[r2SCAN+U] tetragonal SrCuO₂: highest magnetic moment on any atom = 0.54 μ_B, saturation magnetic polarisation Js = 0.00 T
[r2SCAN+U] orthorhombic Lu₂VO₅ (space group Pnma): highest magnetic moment on any atom = 0.72 μ_B, saturation magnetic polarisation Js = 0.00 T, energetic preference for ferromagnetism over the lowest-lying alternative ordering = -3 meV per magnetic atom
[r2SCAN+U] ZnFe4SiO8 (space group Imm2): highest magnetic moment on any atom = 3.87 μ_B, saturation magnetic polarisation Js = 0.00 T, energetic preference for ferromagnetism over the lowest-lying alternative ordering = -12 meV per magnetic atom
[DFT (r2SCAN)] tetragonal Co₅Pd₃ (space group P4/mmm) (remark: the magnetic order is undecided): highest magnetic moment on any atom = 2.14 μ_B, saturation magnetic polarisation Js = 1.24 T, energetic preference for ferromagnetism over the lowest-lying alternative ordering = 4 meV per magnetic atom
[DFT (r2SCAN)] monoclinic Sc₆MnNi (space group P2₁/m): highest magnetic moment on any atom = 3.66 μ_B, saturation magnetic polarisation Js = 0.00 T, Fermi-level spin polarization magnitude = 0.00 %, energetic preference for ferromagnetism over the lowest-lying alternative ordering = -26 meV per magnetic atom
[r2SCAN+U] rhombohedral LiCaCu₃Ru₃O₁₂ (space group R3̄): highest magnetic moment on any atom = 1.31 μ_B, saturation magnetic polarisation Js = 0.34 T
[r2SCAN+U] orthorhombic MnScTiO₅ (space group Cmc2₁) (remark: the magnetic order is undecided): highest magnetic moment on any atom = 3.29 μ_B, saturation magnetic polarisation Js = 0.48 T, energetic preference for ferromagnetism over the lowest-lying alternative ordering = 0.0 meV per magnetic atom
[r2SCAN+U] monoclinic Ru₂O₅ (space group C2/c): highest magnetic moment on any atom = 1.26 μ_B, saturation magnetic polarisation Js = 0.00 T, energetic preference for ferromagnetism over the lowest-lying alternative ordering = -299 meV per magnetic atom
[DFT (r2SCAN)] Ba2SrFeN3 (space group C2/m): highest magnetic moment on any atom = 3.17 μ_B, saturation magnetic polarisation Js = 0.00 T, energetic preference for ferromagnetism over the lowest-lying alternative ordering = -350 meV per magnetic atom
[DFT (r2SCAN)] monoclinic Ni₂Mn₃O₈ (space group C2/m): highest magnetic moment on any atom = 2.49 μ_B, energetic preference for ferromagnetism over the lowest-lying alternative ordering = -86 meV per magnetic atom
[DFT (r2SCAN)] Ti6IrCu (space group P4mm) (remark: the magnetic order is undecided): highest magnetic moment on any atom = 0.47 μ_B, saturation magnetic polarisation Js = 0.00 T, Fermi-level spin polarization magnitude = 0.00 %, energetic preference for ferromagnetism over the lowest-lying alternative ordering = -3 meV per magnetic atom
[DFT (r2SCAN)] cubic Cu₃B₇O₁₃Br (space group F4̄3c): highest magnetic moment on any atom = 0.74 μ_B, saturation magnetic polarisation Js = 0.00 T, energetic preference for ferromagnetism over the lowest-lying alternative ordering = -8 meV per magnetic atom
[DFT (r2SCAN)] orthorhombic GaRuO₄ (space group P2₁2₁2): highest magnetic moment on any atom = 1.31 μ_B, saturation magnetic polarisation Js = 0.00 T, energetic preference for ferromagnetism over the lowest-lying alternative ordering = -223 meV per magnetic atom
[DFT (r2SCAN)] SrCa4Si2 (space group P21/m) (remark: the magnetic order is undecided): highest magnetic moment on any atom = 0.08 μ_B, saturation magnetic polarisation Js = 0.02 T, Fermi-level spin polarization magnitude = 55 %
[DFT (r2SCAN)] monoclinic Ca₂NiAg (space group P2/m) (remark: the magnetic order is undecided): highest magnetic moment on any atom = 0.20 μ_B, saturation magnetic polarisation Js = 0.02 T, Fermi-level spin polarization magnitude = 21 %, energetic preference for ferromagnetism over the lowest-lying alternative ordering = 0.0 meV per magnetic atom
[DFT (r2SCAN)] ScCr2Si2 (space group I4/mmm): highest magnetic moment on any atom = 2.65 μ_B, saturation magnetic polarisation Js = 0.00 T, Fermi-level spin polarization magnitude = 0.00 %, energetic preference for ferromagnetism over the lowest-lying alternative ordering = -397 meV per magnetic atom
[DFT (r2SCAN)] triclinic BaLaCuF₇ (space group P1) (remark: the magnetic order is undecided): highest magnetic moment on any atom = 0.78 μ_B, saturation magnetic polarisation Js = 0.00 T, energetic preference for ferromagnetism over the lowest-lying alternative ordering = -0.3 meV per magnetic atom
[DFT (r2SCAN)] monoclinic Y₇Ge (space group C2/m): highest magnetic moment on any atom = 0.34 μ_B, saturation magnetic polarisation Js = 0.00 T, Fermi-level spin polarization magnitude = 0.00 %
[DFT (r2SCAN)] CaPtOF2 (space group Pmm2) (remark: the magnetic order is undecided): highest magnetic moment on any atom = 0.37 μ_B, saturation magnetic polarisation Js = 0.02 T, Fermi-level spin polarization magnitude = 28 %
[r2SCAN+U] rhombohedral Na₂Ni₃Cl₈ (space group R3̄m) (remark: the magnetic order is undecided): highest magnetic moment on any atom = 1.69 μ_B, saturation magnetic polarisation Js = 0.00 T, energetic preference for ferromagnetism over the lowest-lying alternative ordering = 0.0 meV per magnetic atom
[DFT (r2SCAN)] orthorhombic CuNi₃O₆ (space group Cmmm): highest magnetic moment on any atom = 0.67 μ_B, saturation magnetic polarisation Js = 0.12 T, Fermi-level spin polarization magnitude = 67 %
[DFT (r2SCAN)] Mn3Fe3Ge2B (space group P-62m): highest magnetic moment on any atom = 3.08 μ_B, saturation magnetic polarisation Js = 1.72 T, Fermi-level spin polarization magnitude = 41 %, energetic preference for ferromagnetism over the lowest-lying alternative ordering = 25 meV per magnetic atom
[DFT (r2SCAN)] pyrite-type rhenium dinitride: highest magnetic moment on any atom = 1.51 μ_B, saturation magnetic polarisation Js = 0.00 T, energetic preference for ferromagnetism over the lowest-lying alternative ordering = -21 meV per magnetic atom
[revTPSS] ScFe2Al4 (space group I4/mmm) (remark: the magnetic order is undecided): highest magnetic moment on any atom = 1.68 μ_B, saturation magnetic polarisation Js = 0.38 T, Fermi-level spin polarization magnitude = 23 %, energetic preference for ferromagnetism over the lowest-lying alternative ordering = 2 meV per magnetic atom